Computed values

DFT (r2SCAN) gives the recoil ejection of WF from the surface of surface obtained by adding 1.2 F atoms per nm² to bare W(110) (kick along the outward normal to the group WF as a whole with ligands that it shared with its neighbours, which has 10 W-W and 1 F-W bonds to the surface and whose W lies 1.62 Å below the highest atom, 0.85 nm² cell at 0 K) an average W–W bond distance to the substrate before the kick of 2.91 Å, a F–W bond length to the surface before the recoil of 2.13 Å, a W-F interatomic distance within the group, before the kick of 2.13 Å, a total Bader charge of the group before recoil of -0.48 e, a pre-recoil Bader charge QB of the W that receives the kick of 0.22 e and an average Bader charge on the bonded W neighbours prior to recoil of 0.02 e.